| Formula | Symmetry | Method | Frequency of the highest polar LO mode [1/cm] |
|---|---|---|---|
| triclinic Ca(PF6)F | No. 2 | r2SCAN | 965 |
| monoclinic Y2Te4O11 | No. 15 | r2SCAN | 817 |
| monoclinic CaBiO2Cl | No. 11 | r2SCAN | 621 |
| MnSO4 | Pnma | r²SCAN+U and HSE06 | 1245 |
| trigonal MnPS3 | No. 162 | PBEsol+U | 588 |
| β-Cu2P2O7 | No. 12 | r²SCAN and HSE06 | 1254 |
| tetragonal CoGaAlO4 | No. 76 | r²SCAN+U and HSE06 | 773 |
| triclinic BiCoO(AsO4) | No. 2 | r²SCAN+U and HSE06 | 879 |